Computed values

Crystal, System, Method, Volume [Å³ per atom]
wolframite-type NiMoO4, at a pressure of 10 GPa, r2SCAN, 10.0